First-principles data

Q: What does rev-vdW-DF2 give for OSiO adsorbed on the Ru (10-15) facet?
A: The sum of net atomic Bader charges over the adsorbate is -0.57 e, the adsorbate-induced work function change, one adsorbate per 1.35 nm² is 0.29 eV and the highest-frequency harmonic mode of the adsorbate is 933 cm⁻¹.

Q: What does rev-vdW-DF2 give for CH2C(O)CHC(CH2)O adsorbed on the Mo (321) facet?
A: The sum of net atomic Bader charges over the adsorbate is -1.91 e, the adsorbate-induced work function change, one adsorbate per 1.11 nm² is -0.11 eV and the highest-frequency harmonic mode of the adsorbate is 3078 cm⁻¹.

Task: estimate the r²SCAN+rVV10 result for bis(hexafluoroacetylacetonato)palladium adsorbed on α-cristobalite SiO2(101) with 4.9 single silanols per nm² (non-dissociative adsorption, θ = 0.61 nm⁻²).
Answer: adsorbate charge state from Bader charge analysis (net charge, electron gain negative) -0.01 e and adsorption-induced vacuum level shift -0.52 eV

Task: estimate the r²SCAN+rVV10 result for CF2 adsorbate on the clean (111) surface of rhodium (non-dissociative adsorption, θ = 1.01 nm⁻²).
Answer: adsorbate charge state from Bader charge analysis (net charge, electron gain negative) -0.33 e and ΔWF on adsorption 0.20 eV